| crystal | symmetry | case | theory | remark | substitution energy E_sub [eV] |
|---|---|---|---|---|---|
| Al5MgPt | P4/mmm, tetragonal | zinc on the aluminum site (Zn(Al)) (11-fold site), 1 of 20 replaced | HSE06 | doubtful: it includes the strain energy of another functional's geometry | 0.21 |
| antifluorite Mg2Si | - | sulfur on the silicon site (S(Si)), 1 of 16 replaced | SCAN | doubtful: it includes the strain energy of another functional's geometry | -1.02 |
| As3TeY4 | P63/mmc, hexagonal | selenium on the tellurium site (Se(Te)), 1 of 6 replaced | r²SCAN | - | -0.65 |
| stannite Cu2HgSe4Sn | I-42m, tetragonal | chromium on the copper site (Cr(Cu)), 1 of 8 replaced | r²SCAN | - | 0.15 |
| LaO4Sb | C2/c, monoclinic | bismuth on the lanthanum site (Bi(La)), 1 of 8 replaced | SevenNet-l3i5 (machine-learned potential) | - | 6.02 |
| chalcopyrite As2GeZn | - | niobium on the germanium site (Nb(Ge)), 1 of 10 replaced | MACE-MPA-0 (machine-learned potential) | - | 0.41 |
| Au5Sn | R32 | In substituting for Au (next to 10 Au and 2 Sn), 1 in 20 | SOGGA | doubtful: it includes the strain energy of another functional's geometry | -0.40 |
| As2BaCaCd | Cmc21, orthorhombic | lanthanum on the barium site (La(Ba)), 1 of 6 replaced | PET-OMAD-S (machine-learned potential) | - | 0.05 |
| NiCo2Ge2 | P-6m2 | Au substituting for Ni, 1 in 6 | r2SCAN+rVV10 | not the ground state; doubtful: it includes the strain energy of another functional's geometry | 2.30 |
| InSb-IV | Cmcm, orthorhombic | ruthenium on the indium site (Ru(In)) (site 1 of 2), 1 of 12 replaced | PBEsol | doubtful | 1.27 |
| In8PdY2 | P4/mmm, tetragonal | tin on the indium site (Sn(In)) (site 1 of 3), 1 of 24 replaced | PBEsol | - | -0.11 |
| IrMg5Pd4 | P4/mmm, tetragonal | copper on the iridium site (Cu(Ir)), 1 of 4 replaced | PET-OMat-S (machine-learned potential) | - | 0.27 |
| Ba2CoAgN | P4/mmm | Cl substituting for N, 1 in 6 | MACE-MPA-0 (machine-learned potential) | - | -1.15 |
| CrH6Na3 | R-3, rhombohedral | zinc on the chromium site (Zn(Cr)), 1 of 7 replaced | optPBE-vdW | doubtful: it includes the strain energy of another functional's geometry | 2.42 |
| PtSSe2Y4 | P2/m, monoclinic | hafnium on the yttrium site (Hf(Y)) (next to 2 Pt, 1 S and 3 Se), 1 of 16 replaced | PBEsol | - | 1.28 |
| Ca2NiRh3 | R-3m, rhombohedral | manganese on the nickel site (Mn(Ni)), 1 of 4 replaced | MACE-MPA-0 (machine-learned potential) | - | 0.12 |
| SrCu2SiS4 | I-42m | Bi substituting for Si, 1 in 4 | MS1 | doubtful: it includes the strain energy of another functional's geometry | 3.23 |
| Ga2S2Te | I41md, tetragonal | tin on the tellurium site (Sn(Te)), 1 of 6 replaced | PBEsol | - | 1.63 |
| CuPd2V | Fmmm, orthorhombic | manganese on the vanadium site (Mn(V)), 1 of 8 replaced | SevenNet-0 (machine-learned potential) | - | 0.03 |
| AuClO | R-3, rhombohedral | hydrogen on the oxygen site (H(O)), 1 of 12 replaced | PBEsol | - | 1.34 |
| Al5As6In | C2, monoclinic | magnesium on the indium site (Mg(In)), 1 of 4 replaced | r²SCAN | - | 0.32 |
| Sr2Au3Al6 | P31m | Ca substituting for Sr, 1 in 6 | r²SCAN | - | -0.07 |
| rhombohedral CNi3 | - | palladium on the nickel site (Pd(Ni)), 1 of 24 replaced | HSE06 | - | 0.25 |
| RuSn2 | I4/mcm | In substituting for Ru, 1 in 8 | PBEsol | - | 0.56 |